{"compound": "La2Ir3Al", "space_group": "R-3m", "system": "neutral Ir vacancy, Ir-rich", "method": "r2SCAN", "formation energy E_f [eV]": 2.04}
{"compound": "GaLaTe2", "space_group": "No. 11", "system": "(011) face", "method": "PET-MAD", "MLIP molecular adsorption energy of H2 (MLIP-relaxed structures) [eV]": -0.14}